## MgAl2O4 spinel in Fd-3m, K on Mg's site
DD-RSH-CAM results
distance from the K atom to its nearest neighbour, O (charge +3): 2.20 Å
displacement of the K atom from the lattice site (charge +3): 0.01 Å
distance from the K atom to its nearest neighbour, O (charge +2): 2.30 Å
displacement of the K atom from the lattice site (charge +2): 0.54 Å
distance from the K atom to its nearest neighbour, O (charge +1): 2.17 Å
displacement of the K atom from the lattice site (charge +1): 0.12 Å

## MgZnO2 in Pmc21, interstitial K, an ordered alloy
DD-RSH-CAM results
distance from the K atom to its nearest neighbour, O (charge +1): 2.27 Å

## rutile germanium oxide in No. 136, K on the Ge site
r2SCAN results
remark: this charge state isn't settled
distance from the K atom to its nearest neighbour, O (charge +2): 2.21 Å
displacement of the K atom from the lattice site (charge +2): 0.84 Å
distance from the K atom to its nearest neighbour, O (charge -2): 2.11 Å
displacement of the K atom from the lattice site (charge -2): 0.51 Å
distance from the K atom to its nearest neighbour, O (charge -3): 2.17 Å
displacement of the K atom from the lattice site (charge -3): 0.42 Å

## polar orthorhombic hafnium dioxide in No. 29, interstitial K
HSE06 results
remark: this charge state isn't settled
distance from the K atom to its nearest neighbour, O (charge -5): 2.22 Å

## cubic scandium(III) oxide in No. 206, interstitial K
DD-RSH-CAM results
remark: this charge state isn't settled
distance from the K atom to its nearest neighbour, O (charge -1): 2.33 Å